Computed values

Crystal & Symmetry & Case & Functional & Remark & Result \\
\hline
hexagonal gallium(III) sulfide & P6$_{1}$ & $\mathrm{C_{S}}$ defect (site 3 of 3), 1 in every 18 substituted & GGA-PBEsol & - & substitution energy 5.2 eV \\
Sr$_{2}$Pd$_{2}$Ga & Immm & - & GGA-PBEsol & without LO-TO splitting & highest-frequency Γ mode without LO–TO splitting 198 1/cm \\